DFT results

[HISS] near-interfacial V_O in an amorphous HfO2/InGa3Zn2O8 bilayer, both layers amorphous, 2.5 Å into the amorphous InGa3Zn2O8 from interface 1 (remark: one site in one model; shallow levels aren't counted; includes a wider rearrangement of the stack; a lower structure may be missing): stable charge state at the VBM of amorphous InGa3Zn2O8 = 2 e, stable defect charge for the Fermi level at the bottom of the conduction band of amorphous InGa3Zn2O8 = 0.00 e
[r2SCAN on r2SCAN+rVV10 geometries] hydrogenated amorphous carbon (a-C:H) with 36% H (modelled as C96H54), one Ar atom, at one cell's lowest site, centred 2.8 Å from the nearest atom of the undisturbed glass, closest contact Ar to H 2.80 Å (remark: not checked against measurements; the glass is a bond-switching model): solution energy E_sol (gas-phase reference, negative = bound) = -0.05 eV